At the r2SCAN meta-GGA level, CaSn2Bi2 (space group R-3m) (-2% biaxial strain in the (10-10) plane) shows a density of states N(E) averaged over approximately EF ± 0.2 eV of 0.069 states/eV per atom, a strain energy of 5.649 meV/atom and an average in-plane stress (tensile positive) of -1.450 GPa.
According to HSE06 hybrid DFT, AuGaS2 (space group P4_2/m, no. 84) (same cell size and shape as AuAlS2) has a bulk modulus K of 10 GPa.